According to r²SCAN, an In vacancy near the interface of Al2O3 on cation-terminated In0.5Ga0.5As(001) (3.3 Å into the In0.5Ga0.5As from interface 2, the lower cation-terminated (001) face of In0.5Ga0.5As against Al2O3, at a site bonded to 4 As, Fermi level at the VBM of In0.5Ga0.5As, against tetragonal In) (remark: one site in one model; the defect moves or rebonds away from this site; not checked against measurements) has a ΔH_f (q = +2) of 2.94 eV and a ΔH_f (q = +1) of 2.41 eV.